Computed values

compound & case & functional & remark & energy of the bulk counterpart under the same strain above the strain-free bulk P21/c phase [meV per cation] \\
\hline
Pca2_1 HfO$_{2}$ (010) slab in vacuum (6 cation layers) & polar c direction, ε$_{∥}$ = +1.5% (biaxial), both faces bare & LDA on r²SCAN+rVV10 geometries & not checked against measurements & 87.8 \\
Pca2_1 Hf$_{0.5}$Zr$_{0.5}$O$_{2}$ (101) slab in vacuum (8 cation layers) & alternating hafnium and zirconium planes, polar along c, strained +3% in both in-plane directions, both faces bare & r²SCAN on r²SCAN+rVV10 geometries & not checked against measurements & 106.5 \\